Calculated properties

formula & system & theory & remark & ²H NMR quadrupolar coupling parameter C_Q [MHz] & asymmetry parameter η of the electric field gradient tensor \\
\hline
amorphous InGaZnO4 (cooled at 3 K/ps) & H atom (neighbours Ga at 1.64 Å (which has 3 O), Zn at 1.71 Å (3 O); nearest O at 2.75 and 2.76 Å) at an O vacancy holding two H (charge 0; as two H on metals; the missing O was bonded to 1 In, 1 Ga and 2 Zn; nearest metals Ga at 1.9 Å, Zn at 2.2 Å, In at 2.4 Å, Zn at 2.5 Å and Ga at 3.5 Å) & HSE06 on r2SCAN geometries & such values missed their lab check, which had only other elements; a learned potential made the glass & 0.081 & 0.27 \\